| Formula | Symmetry | Case | Functional | Remark | Result |
|---|---|---|---|---|---|
| reaction Ni(EtCp)2(g) + 2 SiH3CH3(g) → NiSi2(s) + 2 cyclo[C(CHCH3)CHCHCHCH](g) + 3 H2(g) + 2 CH4(g) | - | - | RPBE//rev-vdW-DF2 | this method missed its lab check, putting depositions too far uphill | electronic reaction energy -0.54 eV; reaction free energy with each gas at 1 bar (200 °C) -3.09 eV; reaction free energy with each gas at 1 bar (300 °C) -3.56 eV; reaction free energy with each gas at 1 bar (400 °C) -4.03 eV |
| Si0.5Ge0.5(100)-(2×1), with one Cl on each dimer atom | - | C atom (bonded to H, N and C; one of 2 alike) of intact adsorbed pyridine, coverage 0.82 per nm² | r²SCAN on r²SCAN+rVV10 geometries | one random arrangement of the alloy; a bond of the surface opens | Bader charge of C (ground state) 0.50 e |
| rocksalt MgO | - | N(O)-B(Mg) complex, charge -1, spin 1/2, about Cs symmetry, nucleus: N with 1 B at 1.42 Å and 5 Mg at 2.09 to 2.21 Å, part of the defect, 1.42 Å from the atom with the most spin | DD-PBE0 on HSE06 geometries | this charge is never the stable one | isotropic ¹⁴N hyperfine coupling a 22.8 MHz; axial ¹⁴N hyperfine coupling b (A∥ = a + 2b) 3.27 MHz; quadrupole coupling eQVzz/h of ¹⁴N -1.03 MHz; net spin on the atom (in its Voronoi cell) 0.046 electrons |
| amorphous multicomponent oxide with In, Ga and Zn cations in a mole ratio of 4:1:1 | - | O atom (of a hydroxyl; neighbours In at 2.21 Å (which has 6 O), In at 2.25 Å (6 O), In at 2.30 Å (6 O); H at 1.018 Å; 1.02 Å from the defect) at interstitial H (charge +1; as a hydroxyl; nearest metals In at 2.5 Å, In at 2.6 Å, In at 2.6 Å, In at 2.7 Å and Ga at 2.8 Å) | r2SCAN meta-GGA | not checked against measurements; a learned potential made the glass; without the cell's charged background, about 0.2 eV higher per unit of positive charge; with the core hole its sign may differ | initial-state O 1s binding-energy shift (relative to its element's mean in the defect-free film) 1.08 eV; initial-state O 1s binding-energy shift (relative to the same atom without the defect) 1.33 eV |
| amorphous gallium-zinc oxide (1:1 Ga:Zn) | - | O atom (bonded to 1 Ga and 3 Zn at 1.90 to 2.05 Å), defect-free quenched configuration #5 | r2SCAN meta-GGA | such values missed their lab check; a learned potential made the glass | quadrupole coupling C_Q of ¹⁷O 1.24 MHz; field-gradient asymmetry η 0.58 |
| orthorhombic iridium silicide IrSi | Pnma, No. 62 | Ti(Si) defect | r2SCAN meta-GGA | not checked against measurements | solution energy (against bulk Ti and bulk Si) 0.38 eV |
| C | Fd-3m | Be on C's site next to O on C's site, charge -1, spin 1/2, about Cs symmetry, nucleus: C with 3 C at 1.48 to 1.49 Å, with the most spin | HSE06 hybrid DFT | - | principal ¹³C hyperfine value (smallest in size) 85.6 MHz; principal ¹³C hyperfine value (middle in size) 85.7 MHz; principal ¹³C hyperfine value (largest in size) 323 MHz; core-polarization part of the isotropic ¹³C hyperfine coupling -94.9 MHz |
| Cu | Fm-3m | ordered alloy with Li on 1 of 16 Cu sites, neutral Cu15Li cell of symmetry Im-3m, in tension along [110], other stresses relaxed | r2SCAN meta-GGA | - | transverse strain (along [001], at 8.8% tensile strain) -8.7 %; transverse strain (along [001], at 10% tensile strain) -10.4 % |
| NH3* on CsCl-structured RuSi(110), Ru/Si-terminated, precovered with 6.2 N nm⁻² | - | cell cross-section 0.97 nm^2 | optB88-vdW//rev-vdW-DF2 | the same calculation in rev-vdW-DF2 missed its lab check on clean surfaces; the surface itself rearranges | adsorption energy (negative if bound) -1.37 eV; change in adsorption energy from the clean surface (positive if weaker) -0.41 eV |
| hydroxylated hexagonal La2O3(0001) (10.0 OH/nm²) | - | C atom (bonded to 3 F and C; one of 2 alike) of intact adsorbed hexafluoroacetylacetone (enol), θ = 0.83 nm⁻² | HSE06 ΔSCF on r²SCAN+rVV10 geometries | its lab check passed, but had no case like this; one of several forms of this termination; the surface is metastable, as it has a lower form; a bond of the surface opens; a little less sure, as it converged slowly | core-level C 1s binding energy (from the vacuum level of the adsorbate-free surface, calibrated to one measured line) 295.98 eV |
| reaction Ru(Me-amd)2(CO)2* → Ru(Me-amd)2(CO)* + CO* on Al/Ru-terminated RuAl(110) | - | Me-amd: N,N'-dimethylacetamidinate | rev-vdW-DF2 | this method missed its lab check; the barrier may be too low, as DFT didn't follow the whole path | activation barrier from the adsorbed reactant 0.16 eV; energy of the transition state relative to the gas-phase reactant -4.14 eV |
| gaseous MoO2(NH2)(iPr-amd) | - | name: amido(N,N'-diisopropylacetamidinato)dioxomolybdenum | ωB97X-D3(BJ) | - | Mo-O distance (center to ligand) 1.678 Å; shortest Mo-N distance (center to ligand) 1.953 Å; longest Mo-N distance (center to ligand) 2.176 Å; smallest N-Mo-N angle 60 degrees; largest N-Mo-N angle 150 degrees; smallest N-Mo-O angle 92 degrees |
| cubic tantalum carbide TaC | Fm-3m, No. 225 | (110)[1-10] shear loading, all other σij = 0 | r2SCAN meta-GGA | past the first instability in r2SCAN | true shear stress (at 24.5% shear strain) 36.5 GPa |
| amorphous multicomponent oxide with In, Ga and Zn cations in a mole ratio of 2:1:1 | - | O atom (of a hydroxyl; neighbours Ga at 1.88 Å (which has 4 O), Ga at 1.92 Å (5 O); H at 0.981 Å; 0.98 Å from the defect) at interstitial H (charge +1; as a hydroxyl; nearest metals Ga at 2.4 Å, Ga at 2.6 Å, Ga at 2.8 Å, In at 3.1 Å and Zn at 3.1 Å) | r²SCAN with a full core hole | such values missed their lab check; a learned potential made the glass | shift of the onset of the O K-edge absorption (relative to the same atom without the defect) 1.93 eV; shift of the centroid of the O K-edge absorption (relative to the same atom without the defect) 1.14 eV |
| transition state for the gas-phase ligand-exchange reaction Ga(CH3)3 + SiCl(CH3)3 → Ga(CH3)2Cl + Si(CH3)4 | - | singlet PES | ωB97X-D3(BJ) | - | Si-C distance (forming bond) 2.47 Å; Si-C Mayer bond order (forming bond) 0.41 |
| Ru(0001), with a quarter layer of O in hcp hollows (2×2) | - | band of the rock of CH3 bonded to Al and Ru (the higher in wavenumber of 2 such; one mode per cell) at the reacting site after the step AlMe3 → AlMe2* + Me*, supercell cross-section 1.0 nm² | r²SCAN+rVV10 | not checked against measurements; the product may have lower forms | infrared intensity (per cell, field normal to the surface) 0.0 km/mol |
| trigonal intermetallic Ni2Al3 | P-3m1, No. 164 | D513, tensile strain along [10-10], remaining stresses relaxed | r2SCAN meta-GGA | - | strain energy (at 15% tensile strain) 150.5 meV/atom; strain energy (at 17.5% tensile strain) 190.2 meV/atom; strain energy (at 20% tensile strain) 229.7 meV/atom; strain energy (at 22.5% tensile strain) 267.7 meV/atom |
| free monolayer of h-BN | - | one impact of a neutral 25 eV H atom, incident along the normal, on a line that passes 0.71 Å from B at the top and 0.73 Å from N at the top, slab at 0 K, at the moment of the greatest force on the projectile | r²SCAN+rVV10 on r²SCAN geometries | not checked against measurements; one trajectory, not a mean | potential energy (relative to the slab at rest and the projectile far away) 10.48 eV |
| amorphous In-Ga-Zn oxide (In:Ga:Zn = 5:1:3) | - | O atom (neighbours Ga at 2.00 Å (which has 6 O), In at 2.14 Å (6 O), In at 2.19 Å (6 O), In at 2.25 Å (5 O)), defect-free, quenched sample 6, 1 eV broadening, energy scale calibrated to ZnO's measured peak | LAK with a full core hole on r²SCAN geometries | such values missed their lab check; a learned potential made the glass | onset of the O K-edge absorption (where the cross-section reaches 0.25 Mb) 531.84 eV; centroid of the O K-edge absorption (over 528 to 548 eV) 538.69 eV; peak energy of the O K-edge absorption (1st of 3 peaks) 533.4 eV; peak energy of the O K-edge absorption (2nd of 3 peaks) 538.2 eV; peak energy of the O K-edge absorption (3rd of 3 peaks) 540.8 eV |
| a shorted capacitor of polar (Pca21) Hf0.5Zr0.5O2 (001) between Mo(110) electrodes | - | 8 cation planes thick, ordered alloy, bcc Mo strained to fit the film, abrupt single-domain model, polarization counted from cubic fluorite, polarized from bottom to top, with one added O atom between cation planes 1 and 2 from the bottom, one per 79 Å², neutral cell | PBEsol on r²SCAN+rVV10 geometries | not checked against measurements; the defect may be spread over several sites | formation energy of the added O (relative to O2 at 0 K, uncorrected) -2.10 eV |
| alpha-Al2O3 | R-3c, No. 167 | Ge(Al)-Ge(Al) complex, charge +1, spin 1/2, about C3 symmetry, nucleus: O with 4 Al at 1.85 to 1.98 Å, 4.14 Å from the atom with the most spin, mean of 3 alike | HSE06 hybrid DFT | this charge is never the stable one | principal ¹⁷O hyperfine value (smallest in size) -3.63 MHz; principal ¹⁷O hyperfine value (middle in size) -3.73 MHz; principal ¹⁷O hyperfine value (largest in size) -5.81 MHz; core-polarization part of the isotropic ¹⁷O hyperfine coupling 0.42 MHz |
| amorphous multicomponent oxide with In, Ga and Zn cations in a mole ratio of 1:4:1 | - | Ga atom (bonded to 4 O; 2.48 Å from the defect) at interstitial H (charge -1; as a hydroxyl; nearest metals Ga at 2.3 Å, Ga at 2.5 Å, Ga at 2.5 Å, Ga at 2.9 Å and In at 3.3 Å) | LAK on r²SCAN geometries | such values missed their lab check; a learned potential made the glass; metals trap two of the electrons, and in HSE06 such forms are almost never as stable as charge +1; includes a lasting rearrangement of the glass | quadrupole coupling C_Q of ⁷¹Ga -11.4 MHz |
| hydroxylated wurtzite ZnO(0001) (5.6 bridging OH/nm²) | - | surface O atom (bonded to Zn, and to C of the adsorbate; accepting an H bond from O; 0.7 Å above the adsorbate-free surface's top heavy atom) beside reacted HCOOH (split into OH (on Zn) and CHO (on O and Zn)), θ = 0.92 nm⁻² | PBEsol ΔSCF on r²SCAN+rVV10 geometries | the slab has an unscreened polarization field; the slab's own field lowers the top's lines by roughly 0.2 eV against the substrate's; other products may be lower | core-level O 1s binding energy (from the vacuum level of the adsorbate-free surface, calibrated to one measured line) 535.74 eV; core-level O 1s binding-energy shift (relative to the substrate's own line) 2.21 eV |
| cubic CeO2 | - | K(Ce) defect | HSE06 hybrid DFT | - | distance from the K atom to its nearest neighbour, O (charge +1) 2.60 Å; displacement of the K atom from the lattice site (charge +1) 0.18 Å; distance from the K atom to its nearest neighbour, O (charge -1) 2.56 Å; displacement of the K atom from the lattice site (charge -1) 0.09 Å; distance from the K atom to its nearest neighbour, O (charge -3) 2.58 Å; displacement of the K atom from the lattice site (charge -3) 0.00 Å |